{"formula": "wurtsalt ZnZrN2", "sg": "P3m1", "case": "gap: G0W0", "xc": "the Bethe-Salpeter equation (on r2SCAN's bands, from G0W0's gap)", "theoretical first bright exciton energy (based on the G0W0 gap) [eV]": 3.68}